At the r2SCAN level, the (1 1 0) surface of YFe4Al8 (I4/mmm, no. 139) (terminated by a half-occupied layer of Fe over 2 Al) shows a directionally averaged tensile surface stress of 0.7 N/m.
At the r²SCAN+rVV10 with HSE06 band edges level, the point defect Li_Sr in SrIn2S4 (Fddd, no. 70) (site 8b at 0.12 0.12 0.62) (remark: further charges may be stable) shows an unpaired-spin count for q = 0 of 1 and an unpaired-spin count for q = -1 of 0.00.
At the r²SCAN+rVV10 with HSE06 band edges level, the point defect O_Te in BaTe2 (I4/mcm, no. 140) (in the growth that favours it most) shows a formation energy (charge 0, Fermi level at VBM) of 1.63 eV, a formation energy (charge -1, Fermi level at VBM) of 2.59 eV and a formation energy (charge -2, Fermi level at VBM) of 3.25 eV.
At the r2SCAN level, the (130) surface of Cu3Sn (Cmcm) (ending in half a plane of Sn over Cu and, on the other side, ending in Cu over half a plane of Sn and 2 Cu) shows a mean surface excess energy per unit area of 1.02 J/m2 and an average of the principal surface stresses (mean of both faces, tension positive) of 1.7 N/m.